Crystal	System	Theory	Remark	Shortest bond length Pt-Pt [Å]	Longest bond length Pt-Pt [Å]	Bond length Pt-N (to the adsorbate) [Å]
bare Pt(111)	surface Pt atom (bonded to 9 Pt, and to N of the adsorbate; 0.1 Å above the adsorbate-free surface's top heavy atom; one of 2 alike) beside reacted SiH(NMe2)3 (split into C6H18N3Si (on Pt) and H (on Pt)), coverage 0.94 per nm²	r2SCAN+rVV10	other products may be lower	2.73	2.96	2.19